We ran AM05 on Ca2MnBiO6 (space group C2/m) and found that its density of states within about 0.4 eV of the Fermi level is 0.218 states/eV per atom, its spin polarisation near the Fermi level is 17.76 % and its largest spin moment on one atom is 2.673 μB. We ran DFT-PBEsol on the (001) surface of Mn2Ge (space group I4/mmm) (6.1 Å film) and found that its work function is 4.33 eV. We ran GAM on Li substituting for Ga (site 1 of 2) in monoclinic Ga2S3 (space group Cc) (1 in 24) (remark: doubtful: it includes the strain energy of another functional's geometry) and found that its substitution energy is 1.61 eV. We ran DFT (LDA) on a (001)-oriented surface of CoS2Cl2 (space group C2/m) (7.0 Å film) and found that its work function is 5.74 eV. When a (001)-oriented surface of CdZrF6 (space group Fm-3m) (16.9 Å film) is calculated with MACE-MPA-0+D3(BJ) (machine-learned potential), the surface energy is 0.39 J/m². We ran mBEEF on the Pd_Y (q = 0) defect in Y2PdGa (space group Fm-3m) (32-atom cell) and found that its density of states within about 0.4 eV of the Fermi level is 0.594 states/eV per atom. When a slab model of the (11-20) surface of FrLuSe2 (about 8 Å thick (on the ordered crystal's own axes), with Rb for the outermost Fr) is calculated with BEEF-vdW, the ionization potential is 4.57 eV. When a (11-20)-oriented surface of Ti2VC (space group P63/mmc) (7.3 Å film) is calculated with vdW-DF3-opt2, the density of states within about 0.2 eV of the Fermi level is 0.834 states/eV per atom. We ran DFT-PBEsol on Ca3CdO2S2 (space group Pmm2) and found that its highest zone-centre vibration of the computed cell is 427.0 cm⁻¹. When the Mg_W defect in Ba3W2O9 (space group R-3c) (1 in 4) is calculated with DFT-HSE06, the calculated widest gap near the Fermi level is 2.246 eV, the calculated gap between filled and empty levels is 1.114 eV, the net spin moment of the cell is 4 μB and the largest spin moment on one atom is 0.835 μB. When NaRaIrH6 (space group F-43m) is calculated with DFT-PBEsol, the Poisson's ratio (Hill average) is 0.365, the longitudinal speed of sound in a polycrystal is 2.831 km/s, the transverse speed of sound in a polycrystal is 1.303 km/s and the elastic Debye temperature is 182.9 K. When the (110) surface of LuZn2 (space group Imma) (3.7 Å film) is calculated with DFT-PBEsol (remark: doubtful), the density of states within about 0.2 eV of the Fermi level is 0.905 states/eV per atom. When the V_Zn (q = 0) defect in Y3AuZn2 (space group P4/mmm) (24-atom cell) is calculated with DFT-r2SCAN, the mean outward shift of the defect site's first shell of neighbours is -0.013 Å and the largest shift of a host atom is 0.035 Å. When the V_Sc (q = 0) defect (next to 2 C and 1 O) in Sc8C3Se4O (space group R-3m) (32-atom cell) is calculated with DFT-r2SCAN, the mean outward shift of the defect site's first shell of neighbours is 0.183 Å and the largest shift of a host atom is 0.217 Å. When a neutral Ru vacancy in RuPtNi2Al2 (space group P4mm) (24-atom cell) is calculated with DFT (LDA), the density of states within about 0.4 eV of the Fermi level is 0.788 states/eV per atom. We ran DFT (LDA) on a sheet of RuI3 (space group R-3) (2 layers) and found that its work function is 5.47 eV. We ran rVV10 on Al substituting for Nb in Zr3NbTe8 (space group R-3m) (1 in 4) and found that its substitution energy is 0.62 eV. When the V_Ba (q = 0) defect in Ba2CaPd3Bi4 (space group P-4m2) (30-atom cell, from the pure elements) is calculated with DFT-PBEsol, the defect formation energy is 3.69 eV. When a (010)-oriented surface of double perovskite Sc2MnNiO6 (5.3 Å film) is calculated with r2SCAN+rVV10 (remark: not the ground state; doubtful: it includes the strain energy of another functional's geometry), the surface energy is 1.92 J/m². We ran DFT-PBEsol on ordered Mo0.875W0.125N (space group C2/m) and found that its energy of formation is -0.56 eV per atom. We ran DFT-r2SCAN on a (010)-oriented surface of ScNb2B4 (space group Immm) (6.7 Å film) and found that its mean distance to the nearest neighbour is 2.041 Å, its distance between the film's outermost nuclei is 5.380 Å and its shortest distance between two atoms is 1.791 Å. We ran SevenNet-l3i5 (machine-learned potential) on the V_Al (q = 0) defect (site 2 of 3) in InGa4Al3N8 (space group Cm) (32-atom cell, from the pure elements) and found that its defect formation energy is 8.01 eV. We ran r2SCAN+SOC on the P_S defect in Y3InS (space group Cmcm) (1 in 6) and found that its density of states within about 0.4 eV of the Fermi level is 0.691 states/eV per atom. When the Hg_Al defect (site 2 of 2) in In5Al2As7 (space group P1) (1 in 4) is calculated with DFT-r2SCAN, the lattice constant a is 4.244 Å, the lattice constant b is 7.343 Å, the lattice constant c is 12.79 Å, the mean distance from the doped site to its 4 nearest neighbours is 2.630 Å and the change in volume per atom is 1.492 %.